First-principles data

Calculations on the elementary step Al(N(CH3)2)3Cl* → Al(N(CH3)2)2Cl* + N(CH3)2* over the Al-terminated (100) surface of NiAl with optB88-vdW//rev-vdW-DF2 (remark: this method puts whole depositions too far uphill) yield an energy of reaction with all species adsorbed separately of -0.72 eV.
With HSE06 on r²SCAN geometries, we obtain for an O atom (bonded to 2 Ga and 1 Zn; 2.76 Å from the defect) (the higher in coupling of 2 such) at an O vacancy with one H 3.6 Å away (charge -1; as H on metal; the missing O was bonded to 2 Ga and 1 Zn; the metals nearest to the vacant site are Ga at 1.5 Å, Ga at 1.6 Å, Zn at 2.1 Å, Ga at 3.2 Å and Ga at 3.2 Å) in gallium zinc oxide (amorphous, 2 Ga per 1 Zn) (remark: such values missed their lab check; a learned potential made the glass; metals trap two of the electrons; includes a lasting rearrangement of the glass) a C_Q(¹⁷O) of 5.98 MHz.
With PBEsol on HSE06 geometries, we obtain for a substitutional Hg impurity at the Ge site in rutile GeO2 (charge -1, spin 1/2, about D2h symmetry, nucleus: Hg with 6 O at 2.09 to 2.15 Å, part of the defect and with the most spin) (remark: the isotropic part lacks core polarization) an A_iso(¹⁹⁹Hg) of -599 MHz and an anisotropic ¹⁹⁹Hg hyperfine constant b (A∥ = a + 2b) of -171 MHz.
With PBEsol ΔSCF on r²SCAN+rVV10 geometries, we obtain for a C atom (in a molecule with no bond to the surface; bonded to 3 H and C; one of 3 alike) of intact adsorbed NEt3 on Si(100)-(2×1) with every dimer capped by one OH and one H, the OH groups aligned on one side of the row (0.85 nm⁻² coverage) (remark: the surface is metastable, as it has a lower form) a BE(C 1s) relative to E_vac of the surface prior to adsorption (single-line experimental calibration) of 289.70 eV.
With r2SCAN, we obtain for an In atom (bonded to 5 O; 3.94 Å from the defect) at an O vacancy (charge +2; the missing O was bonded to 2 In and 2 Zn; nearest metals Zn at 2.1 Å, Zn at 2.3 Å, In at 2.4 Å, In at 2.4 Å and Zn at 2.8 Å) in amorphous In-Zn oxide (In:Zn = 1:2) (remark: not checked against measurements; a learned potential made the glass; includes a lasting rearrangement of the glass; without the cell's charged background, about 0.2 eV higher per unit of positive charge; with the core hole its sign may differ) an initial-state In 1s core-level binding energy shift relative to the In average in the defect-free film of -0.03 eV and a change in the atom's initial-state In 1s binding energy on introducing the defect of -0.09 eV.
With harmonic transition-state theory on rev-vdW-DF2, we obtain for the elementary reaction MoCl4* → MoCl3* + Cl* on Si-terminated MoSi2(112) (tetragonal phase) at a preadsorbed Si coverage of 16.9 nm⁻² (supercell area of 1.24 nm²) (remark: this method missed its lab check on clean surfaces' barriers; the layer has a lower arrangement that the search missed; the surface itself rearranges; counts from the reactant's rearranged layer; the barrier may be too low, as DFT didn't follow the whole path; may be too fast, as any rise to the separated fragments isn't counted) a log10 of the reactive sticking probability at 300 °C of 0.0.
With r²SCAN+rVV10, we obtain for the reaction Si-Si + HBr → Si-Br + H-Si of one molecule with one Si-Si bond in hydrogenated amorphous silicon, with 10% H (modelled as H12Si108) (at one 2.43 Å bond picked for a low transition state, with the attacked Si bonded to 4 Si, and the leaving Si to 4 Si at angles of 94°, 104° and 126° to the bond, with the molecule beside it, before it reacts) (remark: a learned potential made the glass) a distance of the leaving Si from the Si under attack of 2.45 Å, a r(Si_attacked–Br_molecule) of 3.55 Å, an interatomic distance between the reacting molecule's Br and the migrating H of 1.44 Å and a Si···H distance (leaving atom to transferred atom) of 2.86 Å.
Calculations on a superlattice of alternating (111) layers of perovskite CaTiO3 and CaZrO3 (2:2 layering, zero stress, Pc, pc axes labelled a ≤ b ≤ c) with PBEsol on r²SCAN+rVV10 geometries (remark: not checked against measurements) yield a site-averaged aa component of the Ca Born effective charge tensor of 2.38 e, an average Born dynamical charge of Ca along b of 2.44 e, a Born effective charge along c averaged over all Ca ions of 2.44 e, a site-averaged aa component of the Ti Born effective charge tensor of 6.48 e, an average Born dynamical charge of Ti along b of 6.45 e and a Born effective charge along c averaged over all Ti ions of 6.45 e.
With r2SCAN, we obtain for an O atom (bonded to 1 Ga and 2 Zn; 2.75 Å from the defect) at an O vacancy holding one H (charge -1; as H on metal; the missing O was bonded to 4 Zn; nearest metals Zn at 1.6 Å, Zn at 1.8 Å, Zn at 2.1 Å, Zn at 2.3 Å and Zn at 3.1 Å) in gallium zinc oxide (amorphous, 1 Ga per 5 Zn) (remark: such values missed their lab check; a learned potential made the glass; it may ionize in a larger cell; metals trap two of the electrons, and in HSE06 such forms are almost never as stable as charge +1; the sign means little, as η is near 1) a C_Q(¹⁷O) of 3.43 MHz and an asymmetry parameter η of the electric field gradient tensor of 0.91.
Calculations on a substitutional Mg impurity at the Hf site next to a substitutional Sc impurity at the Hf site in ferroelectric orthorhombic HfO2 (charge 0, spin 1/2, about C1 symmetry, nucleus: O with 2 Hf at 2.05 to 2.07 Å and 1 Sc at 2.16 Å, 2.67 Å from the atom with the most spin) with r²SCAN on HSE06 geometries (remark: a lower, rearranged state exists; the electron may be partly the host's own; in a test radical the isotropic part was over 25% off the all-electron value) yield an isotropic ¹⁷O hyperfine constant A_iso of -10.5 MHz and a ¹⁷O anisotropic HFCC A_aniso (A∥ = A_iso + 2A_aniso) of -11.1 MHz.
Calculations on the reaction 1/2 [RuF5]2(g) + 7/4 Si2H6(g) → RuSi(s) + 5/2 SiH2F2(g) + 11/4 H2(g) with optB88-vdW//rev-vdW-DF2 (remark: this method missed its lab check, putting depositions too far uphill) yield a ΔE_elec of reaction of -10.90 eV, a reaction free energy at 200 °C with each gas at 1 bar of -12.64 eV, a reaction free energy at 300 °C with each gas at 1 bar of -12.98 eV and a reaction free energy at 400 °C with each gas at 1 bar of -13.32 eV.
With HSE06 ΔSCF on r²SCAN+rVV10 geometries, we obtain for a surface Zr atom (bonded to 6 O, and to O of the adsorbate; 1.0 Å below the adsorbate-free surface's top heavy atom) beside the adsorbed product of the step O-H* + AlMe2(OiPr) → O-AlMe(OiPr)* + CH4 on hydroxylated m-ZrO2(001) slab with 7.5 bridge-bonded OH per nm² of surface (0.93 nm⁻² coverage) (remark: its lab check passed, but had no case like this; the product may have lower forms; less sure for a transition metal in a compound) a Zr 3d5/2 chemical shift referenced to the substrate's own Zr 3d5/2 line of -0.08 eV.